First-principles data

HCOOH* → CHOH* + O* on Ru(0001) precovered with 5.9 CO/nm², periodic surface cell of 1.02 square nanometres / optB88-vdW//rev-vdW-DF2 (remark: not checked against measurements; an adsorbed state may be short-lived) / reaction energy (each species adsorbed separately): -0.44 eV
vacancy-compensated Nd-doped ZrO₂ (monoclinic, P21/c) with 6.25% Nd on cation sites and 1.56% vacancies on O sites, polar-phase (111) in-plane lattice, ε∥ = 0%, this phase in its lowest-energy epitaxial orientation, single quasirandom Zr₃₀Nd₂O₆₃ supercell / r2SCAN+rVV10 / density: 6.230 g/cm³ / effective polar phonon frequency: 326 cm-1
cleavage of an isolated Ga(OSiH₃)⁻ ion into Ga⁻ and neutral SiH₃O / ωB97M-V//ωB97X-D3(BJ) (remark: not checked against measurements; an atom's spin-orbit lowering may be too small; more diffuse functions might bind the anion more; the ion is at best metastable) / dissociation energy at 0 K: 4.73 eV
amorphous indium zinc oxide with an atomic In:Zn ratio of 1:3, Zn atom (neighbours O at 1.85, 1.90 and 1.91 Å; nearest metal Zn at 3.04 Å; 2.46 Å from the defect) at an O vacancy (charge +2; the missing O was bonded to 2 In and 2 Zn; nearest metals In at 2.2 Å, Zn at 2.5 Å, Zn at 2.5 Å, In at 2.7 Å and In at 3.2 Å) / r2SCAN ΔSCF (remark: not checked against measurements; a learned potential made the glass; without the cell's charged background, about 0.2 eV higher per unit of positive charge) / core-level Zn 2p binding-energy shift (relative to its element's mean in the defect-free film): 0.59 eV
amorphous indium gallium oxide with an atomic In:Ga ratio of 1:2, O atom (bonded to 1 In and 2 Ga; 3.95 Å from the defect) at an O vacancy (charge 0; the missing O was bonded to 1 In and 3 Ga; nearest metals In at 1.8 Å, Ga at 1.9 Å, Ga at 2.3 Å, Ga at 2.3 Å and Ga at 3.2 Å) / r²SCAN (remark: such values missed their lab check; a learned potential made the glass) / quadrupole coupling C_Q of ¹⁷O: 3.03 MHz / field-gradient asymmetry η: 0.52
Si(100)-(2×1), with one H on each dimer atom, O atom (in C2HF3O2; bonded to C, and to Si of the surface) of reacted CF3COOH (inserted into a surface Si-Si bond), coverage 0.85 per nm² / PBEsol ΔSCF on r2SCAN+rVV10 geometries (remark: other products may be lower) / core-level O 1s binding energy (from the vacuum level of the adsorbate-free surface, calibrated to one measured line): 536.80 eV
a-In–Ga–Zn–O with cation ratio In:Ga:Zn = 1:3:2, O atom (bonded to 1 In and 2 Ga; to 1 In, 2 Ga and 1 Zn without the defect; 2.74 Å from the defect) at interstitial H (charge -1; as H on metal; nearest metals Ga at 1.6 Å, Ga at 2.4 Å, Zn at 2.4 Å, Ga at 2.8 Å and Zn at 2.9 Å) / LAK on r2SCAN geometries (remark: such values missed their lab check; a learned potential made the glass; usually not the lowest form at this charge; includes a lasting rearrangement of the glass) / quadrupole coupling C_Q of ¹⁷O: 4.10 MHz
clean Cu(110) surface after uptake of 16.7 F atoms/nm², removal of one surface atom as Cu(g), in-plane supercell area: 0.72 nm2 / RPBE//r2SCAN+rVV10 (remark: not checked against measurements; a rebuilt layer, which a real surface needn't reach; an upper bound) / removal energy (at the easiest site found, with any ligands taken from the surface): 3.02 eV
a-In–Ga–Zn–O with cation ratio In:Ga:Zn = 2:1:3, O atom (bonded to 1 In and 2 Zn; 3.02 Å from the defect) at interstitial H (charge -1; as H on metal; nearest metals Zn at 1.7 Å, In at 2.0 Å, Zn at 3.0 Å, In at 3.0 Å and Zn at 3.5 Å) / r²SCAN (remark: such values missed their lab check; a learned potential made the glass; usually not the lowest form at this charge) / quadrupole coupling C_Q of ¹⁷O: 3.54 MHz / field-gradient asymmetry η: 0.29
[CrF₃(OH)₂(H₂O)]²⁻(aq), S = 3/2 state in an octahedral environment / B3LYP-D4/C-PCM with no outer waters / highest harmonic wavenumber: 3823 cm-1
Mo(NH)F₂* dissociation to MoF₂* + NH* on β-Mo₂N(001) (Mo/N termination) / optB88-vdW//rev-vdW-DF2 (remark: this method puts whole depositions too far uphill) / reaction energy (each species adsorbed separately): 0.06 eV
bare Rh(111), Co atom (bonded to 5 C; one of 2 alike) of intact adsorbed dicobalt hexacarbonyl tert-butylacetylene, coverage 1.01 per nm² / RPBE ΔSCF on r2SCAN+rVV10 geometries (remark: not checked against measurements; at best metastable, as a reacted form is lower; less sure for a transition metal in a compound) / core-level Co 2p3/2 binding-energy shift (relative to Co bonded to 5 C and Co in gaseous CCTBA, after adding the adsorbate-free surface's work function): -2.23 eV
(C5H5)Al(CH₃CH(CH₂)CH₃)(a) → Al(CH₃CH(CH₂)CH₃)(a) + C5H5(a) over Al/Rh-terminated RhAl(110) / RPBE//rev-vdW-DF2 / activation barrier from the adsorbed reactant: 0.16 eV
the aqueous cleavage of the Si-F bond of SiH(SiH3)2-F (a cluster model of silicon after a halogen's etch) by water, 3 further explicit waters, in pure water, associative path / B3LYP-D4/C-PCM (remark: this method missed its lab check) / Gibbs energy rise at 25 °C (between the two points that set ωB97M-V's barrier): 71.9 kJ/mol
bare W(110) slab, reaction Hf(NMe2)4 → C8H23HfN4* + H* (by C-H scission; Hf(NMe2)4 = tetrakis(dimethylamido)hafnium) at a full inhibitor layer of (diethylamino)trimethylsilane (bound by SiMe3(NEt2) → SiC7H18N* + ½ H2; 2.0 per nm²), 1.48 nm² surface unit cell, gas-phase pressure of 10 Pa / transition-state theory on rev-vdW-DF2//r2SCAN+rVV10 (remark: not checked against measurements; an unconfirmed saddle; the inhibitors move aside, over an unknown barrier; with estimated vibrations) / log10 of the reverse rate constant in s⁻¹ (250 °C): 6.4 / log10 of the reaction probability per collision (250 °C): -17.7
reaction Ni(iPr-amd)2* → Ni(CH3CH(CH3)NC(CH3)NC(CH3)CH3)(iPr-amd)* + H* on Al/Ni-terminated NiAl(110), iPr-amd: N,N'-diisopropylacetamidinate / r2SCAN+rVV10//rev-vdW-DF2 (remark: this method puts whole depositions too far uphill) / reaction energy (each species adsorbed separately): -0.69 eV
one Pt atom on free-standing pristine monolayer 1H-NbS2 / rev-vdW-DF2 (remark: the same calculation in r2SCAN+rVV10 missed its lab check) / binding energy (at its deepest site, against the free atom, positive if bound): 4.40 eV / energy relative to the free atom (at the transition state for passing through): -2.17 eV / energy relative to bulk Pt (at its deepest site): 1.51 eV / energy relative to bulk Pt (at the transition state for passing through): 3.73 eV
aminated monoclinic HfO2(001), with 3.8 bridging NH2 and 3.8 bridging OH per nm², band of the rock of NH2 bonded to two Hf (4 modes per cell), 1.1 nm² cell / PBEsol (remark: not checked against measurements) / infrared intensity (per cell, field normal to the surface): 1.4 km/mol
ditantalum nitride (space group P3̄1m, No. 162), Mo diffusing by the vacancy mechanism, Ta sublattice, paired with V_Ta, rich limits at the elemental references or the onset of spontaneous vacancy formation, other compounds not considered / RPBE on r2SCAN geometries (remark: the same calculation in r2SCAN missed its lab check; diffusion in real samples may be far faster) / activation energy of diffusion with equilibrium vacancies (Ta-rich): 5.45 eV / activation energy of diffusion with equilibrium vacancies (N-rich): 4.28 eV
Si₃N₄(0001) (β phase, NH₂: 6.0 nm⁻², NH: 6.0 nm⁻²), C atom (in CH3AlCl; bonded to 3 H and Al) of the adsorbed product of the step N-H* + AlMe2Cl → N-AlMeCl* + CH4, adsorbed at a surface density of 0.67 × 10¹⁴ per cm² / r2SCAN on r2SCAN+rVV10 geometries (remark: the product may have lower forms) / Bader charge of C (ground state): -0.65 e / Bader charge of C (with the core hole, counting its charge): -1.32 e / adsorbate's gain of Bader electrons with the core hole (which overstates the charge transfer): 0.14
wurtzite-type ZnO with cadmium substituted on 25% of the cation sites, (0001) film, in-plane biaxial strain +2%, a single quasi-random Zn₃₆Cd₁₂O₄₈ configuration / LDA (remark: not checked against measurements; the gap is narrow, which makes responses unsure) / static permittivity perpendicular to c (at fixed strain): 11.47 / static permittivity along c (at fixed strain): 12.21
Hf0.5Zr0.5O2/SiO2 on Si(001), Si atom (bonded to 3 Si at 2.33 to 2.42 Å; 0.0 Å from the defect's centre; 0.7 Å into the Si from the Si/SiO2 interface at the channel's lower face) at a Si dangling bond (backed by three Si) (charge 0; spin moment 1 μB; 0.7 Å into the Si from the Si/SiO2 interface at the channel's lower face) in a stack / HSE06 (remark: one small model of the interface) / intrinsic-atomic-orbital (IAO) charge of Si (ground state): -0.05 e
the sublimation Al2(OtBu)6(s) → Al2(OtBu)6(g), molecular crystal, space group P-1, 1 formula unit per primitive cell, hypothetical packing copied from the In analogue, an ordered model of a disordered crystal / rev-vdW-DF2 (remark: this method missed its lab check on differences between like compounds) / change in zero-point energy on sublimation: -2.8 kJ/mol
clean GaN(101̄0), O atom (in C2H3O2; bonded to C, and to Ga of the surface; one of 2 alike) of reacted acetic acid (split into C2H3O2 (on Ga) and H (on N)), adsorbed at a surface density of 1.01 × 10¹⁴ per cm² / r2SCAN ΔSCF on r2SCAN+rVV10 geometries (remark: not checked against measurements; other products may be lower) / core-level O 1s binding-energy shift (relative to O bonded to C in gaseous AcOH): -0.66 eV / initial-state part of the O 1s shift (relative to O bonded to C in gaseous AcOH): 1.38 eV / final-state (screening) part of the O 1s shift (relative to O bonded to C in gaseous AcOH): -2.04 eV
the aqueous oxidation of the Si-H bond of Si(AsH2)(SiH3)(OH)-H (a cluster model of silicon with arsenic) by peracetic acid, 3 further explicit waters, etchant at 1 mol/L, one-step oxidation / r2SCAN-D4/SMD//B3LYP-D4 (remark: this method missed its lab check) / Gibbs energy of the reactant complex relative to the separated reactants (25 °C): 14.0 kJ/mol / Gibbs energy of the transition state relative to the separated reactants (Si-O forms, H-O forms, Si-H breaks, O-O breaks and H transfer, 25 °C): 61.1 kJ/mol / Gibbs energy of the product complex relative to the separated reactants (25 °C): -423.6 kJ/mol
one Sb atom dissolved in the fluorosilicate dielectric (SiOF) with 7% F, 0 charge state, average over supercells / DD-PBE0 on r2SCAN geometries (remark: not checked against measurements; the glass is a bond-switching model) / barrier to migrate 10 Å from its lowest site: 2.04 eV
wurtzite-type AlN with yttrium substituted on 16.7% of the cation sites, zero pressure, single Al₄₀Y₈N₄₈ SQS realization, uniform (no nucleation or domain walls) switching through the layered hexagonal structure / PBEsol / spontaneous polarization (half the charge switched along c): 118.9 μC/cm²
atomic H adsorbed on α-quartz SiO2(0001) with 9.7 F per nm², adsorbate surface density 0.70 × 10¹⁸ m⁻² / ωB97M-V//r2SCAN+rVV10 (remark: not checked against measurements) / adsorption energy (negative if bound): 0.04 eV / adsorption energy (against half a free H2 molecule): 2.40 eV
molybdenum disilicide (space group I4/mmm, No. 139), freestanding [110]-oriented nanowire, 0.95 nm in diameter,, longitudinal transport at 300 K, one 24-atom Mo₈Si₁₆ unit per period / RPBE on rescaled r2SCAN geometries (remark: not checked against measurements; partly reconstructed from the ideal cut; functionals differ widely on its moments; the k-mesh may miscount a channel) / ballistic conductance: 3.94 G₀ / ballistic conductance per cross-sectional area: 0.423 ×10¹⁵ S/m² / ratio to the bulk's ballistic conductance per area: 3.66 / ratio to the bulk's conductivity (at the same constant relaxation time): 1.54
gas-phase reaction CH3CH(CH3)NC(CH3)NC(CH3)CH3 → CH3C(CH3)NC(CH3)NH + CH3CHCH2 / ωB97M-V//PBE0-D3(BJ) (remark: not checked against measurements) / reaction enthalpy at 298 K: 81.1 kJ/mol
S substituting for Al at the Σ5 (210)[001] symmetric tilt grain boundary in L12 Al₃Sc, solute coverage 0.89 atoms/nm² / r²SCAN (remark: not checked against measurements) / segregation energy from the same sort of site in bulk Al3Sc (negative if bound) (most stable site): -1.39 eV
gas-phase dissociative electron attachment e⁻ + SnMe3I → SnMe3 + I⁻ / B2GP-PLYP-D3(BJ)//ωB97X-D3(BJ) (remark: not checked against measurements) / thermochemical threshold energy at 0 K: 0.20 eV